Calculated properties

## RbScSiSe4 (P21/m)
r²SCAN+rVV10 results
energy offset between the first and second valence bands: 0.37 eV

## Li4Pt3O8 (R-3m)
r2SCAN results
energy offset between the first and second valence bands: 0.48 eV

## RbAgPS3 (C2/m)
r²SCAN+rVV10 results
energy offset between the first and second valence bands: 0.08 eV

## LaAuSnTe3 (Cmcm)
r²SCAN+rVV10 results
energy offset between the first and second valence bands: 0.13 eV

## Cs2In4O7 (P-31m)
r2SCAN results
energy offset between the first and second valence bands: 0.00 eV

## TlGeCl3 (P2_1/m)
r²SCAN+rVV10 results
energy offset between the first and second valence bands: 0.00 eV

## RbCuTeBr6 (C2)
r²SCAN+rVV10 results
energy offset between the first and second valence bands: 0.01 eV

## P4N3Cl11 (R3)
r²SCAN+rVV10 results
energy offset between the first and second valence bands: 0.00 eV

## C13H20N2O5 (C2/c)
r²SCAN+rVV10 results
energy offset between the first and second valence bands: 0.00 eV

## ordered BaSe1.5S0.5 (P1)
r²SCAN+rVV10 results
energy offset between the first and second valence bands: 0.24 eV

## ErPO4 (I4_1/amd)
r2SCAN results
energy offset between the first and second valence bands: 0.06 eV

## K2UO2(C2O4)(SO4)·3H2O (P-1)
r²SCAN+U results
energy offset between the first and second valence bands: 0.05 eV